At the r²SCAN+rVV10 level, Bi5La6Sb (space group C2/m, No. 12) shows a bulk modulus K of 54 GPa.

At the r²SCAN+rVV10 level, C4H8CdO6 (space group P2_1/c, No. 14) shows a bulk modulus K of 25 GPa.

According to r²SCAN, Al4As2O9 (space group Pbam, No. 55) has a bulk modulus K of 123 GPa.

According to r²SCAN, CoGeNb2 (space group P2_1/m, No. 11) has a bulk modulus K of 176 GPa.

According to r²SCAN+rVV10, C14H28Co3N6O20P4 (space group P-1) has a bulk modulus K of 28 GPa.

According to r²SCAN+rVV10, AsAuBa5 (space group P2_1/m, No. 11) has a bulk modulus K of 11 GPa.

At the r²SCAN level, Mg4MoRh5 (space group P4/mmm, No. 123) shows a bulk modulus K of 146 GPa.

At the r²SCAN level, Zn3Ga8 (space group Pm-3m) shows a bulk modulus K of 65 GPa.

At the r²SCAN level, BGaPt6Sr2 (space group R-3m, No. 166) shows a bulk modulus K of 136 GPa.

At the r²SCAN level, Ba2In3Pt (space group Cm, No. 8) shows a bulk modulus K of 38 GPa.

According to r²SCAN, Ba7O21Ta4Ti2 (space group R-3m, No. 166) has a bulk modulus K of 129 GPa.

At the r²SCAN level, C2In2Nb3Ta (space group P3m1, No. 156) shows a bulk modulus K of 173 GPa.

At the r²SCAN+rVV10 level, Cl6InLiTl2 (space group Fm-3m, No. 225) shows a bulk modulus K of 32 GPa.

At the r²SCAN+rVV10 level, C4H9N9O5 (space group P-1, No. 2) shows a bulk modulus K of 25 GPa.

According to r²SCAN, CoNiSi4 (space group R-3m, No. 166) has a bulk modulus K of 188 GPa.

At the r²SCAN level, AlGaSc (space group Pnma, No. 62) shows a bulk modulus K of 92 GPa.

According to r²SCAN+U, BiNi2O10Sr5 (space group I4/mmm, No. 139) has a bulk modulus K of 109 GPa.

According to r²SCAN+rVV10, C14H9BrOS (space group P2_1, No. 4) has a bulk modulus K of 13 GPa.

At the r²SCAN level, BaCaRu2Si2 (space group P4mm, No. 99) shows a bulk modulus K of 37 GPa.

According to r²SCAN, TbRuGe (space group Pnma) has a bulk modulus K of 132 GPa.

According to r²SCAN, AgErSn (space group P6_3mc, No. 186) has a bulk modulus K of 81 GPa.

According to r²SCAN, CaLaZn3 (space group Cmcm, No. 63) has a bulk modulus K of 42 GPa.

At the r²SCAN level, O8P2SnTi (space group P2_1/m, No. 11) shows a bulk modulus K of 53 GPa.

According to r²SCAN, BaLa2O5Zn (space group I4/mcm, No. 140) has a bulk modulus K of 118 GPa.